Computed values

Bi2Sb4SeTe8 (Cm); rev-vdW-DF2; cell volume per atom 33 Å3/atom
Sn₄Nb₂S₆Se₅Cl (Cm), closely spaced dopants; DFT (LDA) (remark: doubtful: the average over energy may be far from the value at the Fermi level itself, and can even change the other way); DOS near EF (about ±0.4 eV) 0.199 states/eV per atom